Computed values

With MACE-MPA-0 (machine-learned potential), we obtain for NbTiN2 (P-6m2) a compression modulus of 289 GPa.
With r²SCAN, we obtain for tetragonal ordered Hf0.5Zr0.5Ge0.5Si0.5 (P4/mmm) a compression modulus of 119 GPa.